{"compound": "O₆Pb₂TiZr", "space_group": "P4/mmm", "method": "GGA-PBE", "remark": "doubtful", "average electron effective mass [m₀]": 0.79}
{"compound": "CsF₄LiZn", "space_group": "P4/mmm", "method": "mBJ", "average electron effective mass [m₀]": 0.66}